Simulation summary

formula & symmetry & method & lowest optical phonon at the zone centre (negative if imaginary) [cm⁻¹] \\
\hline
Hf2ZrIn3 & Cmmm & PET-OMat-S (machine-learned potential) & 100.0 \\